{"formula": "amorphous InGaZnO4", "case": "In atom (bonded to 5 O; 3.54 Å from the defect) at an O vacancy holding one H (charge -1; as H on metal; the missing O was bonded to 1 In, 1 Ga and 1 Zn; nearest metals Ga at 1.4 Å, In at 1.7 Å, Zn at 2.2 Å, Zn at 3.3 Å and In at 3.5 Å)", "xc": "r²SCAN", "remark": "such values missed their lab check, which had only other elements; a learned potential made the glass; metals trap two of the electrons, and in HSE06 such forms are almost never as stable as charge +1", "C_Q(¹¹⁵In) [MHz]": -186, "EFG asymmetry parameter η": 0.59}